Within DFT-PBEsol, rhombohedral K2CdSnI6 in R3 is found to have a formation energy of -1.08 eV/atom. Within GAM, cubic SrHfPb2O6 in F-43m is found to have a formation energy of -1.80 eV/atom. Within PET-OMat-S+D3(BJ) (machine-learned potential), Ag3CuAl4Te8 in P-4 is found to have a formation energy of -0.26 eV/atom. Within TM, monoclinic Hf3ZrS6Se2 in C2/m (remark: doubtful: it includes the strain energy of another functional's geometry) is found to have a formation energy of -1.60 eV/atom. rhombohedral Sc4PdCu2Ga in R-3m was studied in DFT (LDA) (remark: doubtful: it includes the strain energy of another functional's geometry), where its formation energy equals -0.53 eV/atom. orthorhombic YPdGeSi in Cmcm was studied in PET-OMat-S (machine-learned potential), where its formation energy equals -0.79 eV/atom. Within DFT-PBEsol, orthorhombic Mg2TiSiN4 in Pmn2_1 is found to have a formation energy of -1.30 eV/atom. Ba3MoO6 in C2/m was studied in DFT (LDA) (remark: doubtful: it includes the strain energy of another functional's geometry), where its formation energy equals -2.87 eV/atom. orthorhombic RuIrO4 in Pmn2_1 was studied in DFT (LDA) (remark: doubtful: it includes the strain energy of another functional's geometry), where its formation energy equals -1.31 eV/atom. Within r2SCAN-L, BaAgBr6 in R-3m (remark: doubtful: it includes the strain energy of another functional's geometry) is found to have a formation energy of -1.08 eV/atom. Within DFT-PBEsol, orthorhombic GdAuOS in Cmme is found to have a formation energy of -1.99 eV/atom. monoclinic In4AlSb5 in Cm was studied in DFT-PBEsol, where its formation energy equals -0.08 eV/atom.